Computed values

Crystal & Case & Functional & Remark & Free surface segregation energy E$_{seg}$ (bulk Ir substitutional reference, as-cleaved solute site, exothermic negative) [eV] \\
\hline
Al solute atom in the Σ7 (321)/[$\bar{1}$11] symmetric tilt GB in face-centred cubic Ir & Γ = 1/0.83 atoms/nm² & r2SCAN & not checked against measurements & -0.50 \\